At the r2SCAN level, CuSiP₂ (I4̄2d) shows a density of 3.597 g/cm³, a mean distance to the nearest neighbour of 2.256 Å, a lattice constant a of 5.259 Å, a lattice constant c of 10.26 Å and a mean distance from the Cu site to its 4 nearest neighbours of 2.254 Å. According to r2SCAN, Mg3ZnTi2Si2O12 (P1) has a density of 3.673 g/cm³, a mean distance to the nearest neighbour of 1.774 Å, a lattice constant a of 5.169 Å, a lattice constant b of 6.582 Å, a lattice constant c of 6.605 Å and a mean distance from the Ti site to its 4 nearest neighbours of 1.822 Å. According to PBEsol, Pu₄BiN₃ (Pm3̄m) has a density of 12.96 g/cm³, a mean distance to the nearest neighbour of 2.699 Å, a lattice constant a of 5.398 Å and a mean distance from the N site to its 6 nearest neighbours of 2.699 Å. According to PBEsol, BeSnZnSe₃ (P3m1) has a density of 5.015 g/cm³, a mean distance to the nearest neighbour of 2.427 Å, a lattice constant a of 3.805 Å, a lattice constant c of 11.36 Å and a mean distance from the Be site to its 6 nearest neighbours of 2.988 Å. According to r2SCAN, NbCrP (P-62m) has a density of 7.338 g/cm³, a mean distance to the nearest neighbour of 2.431 Å, a lattice constant a of 6.443 Å, a lattice constant c of 3.321 Å and a mean distance from the Nb site to its 11 nearest neighbours of 2.701 Å. According to r2SCAN, LaCdIn₅ (P4/mmm) has a density of 7.210 g/cm³, a mean distance to the nearest neighbour of 3.070 Å, a lattice constant a of 4.993 Å, a lattice constant c of 7.626 Å and a mean distance from the Cd site to its 8 nearest neighbours of 2.963 Å. At the r2SCAN level, AuCuAgSn (Ama2) shows a density of 11.41 g/cm³, a mean distance to the nearest neighbour of 2.732 Å, a lattice constant a of 4.427 Å, a lattice constant b of 10.21 Å, a lattice constant c of 6.270 Å and a mean distance from the Ag site to its 12 nearest neighbours of 2.959 Å. At the r2SCAN level, TiGaO₃ (R3c) shows a density of 5.359 g/cm³, a mean distance to the nearest neighbour of 1.946 Å, a lattice constant a of 5.091 Å, a lattice constant c of 13.72 Å and a mean distance from the Ti site to its 6 nearest neighbours of 2.050 Å.